compound	space group	method	result
Ba2MnS3F2	Pnma	r2SCAN shifted to the HSE06 gap	computed excess of the optical onset over the energy gap 0.61 eV; photon energy at which the direct absorption coefficient reaches 10 μm⁻¹ 1.55 eV; ideal PCE at 0.5 μm absorber thickness (direct transitions only) 17.9 %
InCuMgY	F-43m, #216	DFT (r2SCAN)	mean Bader effective charge QB of Y 1.48 e; mean Bader effective charge QB of Mg 1.51 e; mean Bader effective charge QB of Cu -1.25 e; mean Bader effective charge QB of In -1.74 e
Mn5CoS8	F-43m, #216	DFT (r2SCAN)	unscreened Drude plasma energy 1.75 eV; energy of the lowest plasmon mode 20.24 eV; solar absorptance at zero transmittance 63 %; VLT (10 nm film) 45 %; average imaginary part of the interband relative permittivity (800–2500 nm) 16
SnRhNiLaAs	P4/nmm, #129	DFT (r2SCAN)	real part of the dielectric function at 633 nm 0.56; dielectric loss factor ε″ at 633 nm wavelength 17